First-principles data

formula; case; method; remark; result
O on N's site near the interface of SiO2 on Si3N4; 2.4 Å into the amorphous Si3N4 from interface 2, at a site bonded to 3 Si, Fermi level at the VBM of amorphous Si3N4, against O2 molecules and N2 molecules; DFT-r2SCAN; "one site in one model; not checked against measurements"; formation energy (charge +1) -2.71 eV
O interstitial in amorphous InGaZnO₄; site where it relaxes to a peroxide ion in the 0 charge state, one O coordinated to Ga at 1.95 and 2.16 Å, the other to Zn at 1.99 Å and Ga at 2.03 Å, Fermi level at the CBM, relative to ½O₂; DFT-HSE06; "a learned potential made the glass; not checked against measurements, and a related check on crystals missed; one site in one model; includes a lasting rearrangement of the glass"; formation energy (charge -2) -0.77 eV
interstitial O near the interface of amorphous Al2O3 on amorphous SiO2; 4.7 Å into the amorphous Al2O3 from interface 1, bonded to 2 Al + 1 O at charge +1, bonded to 3 Al at charge -2, Fermi level at the VBM of amorphous Al2O3, against O2 molecules; DFT-HSE06; "one site in one model; includes a wider rearrangement of the stack; not converged with the cell's size; not checked against measurements"; formation energy (charge -1) 2.86 eV
atomic O adsorbed on Si-terminated NbSi2(10-12) precovered with 11.7 O per nm²; 1.53 nm² cell; RPBE//rev-vdW-DF2; "the same calculation in rev-vdW-DF2 missed its lab check on clean surfaces; the surface itself rearranges; the layer has a lower arrangement that the search missed; may include a further rebuilding of the surface"; "formation energy (against H2O(g) and H2(g)) -1.08 eV; change in adsorption energy from the clean surface (positive if weaker) -0.09 eV"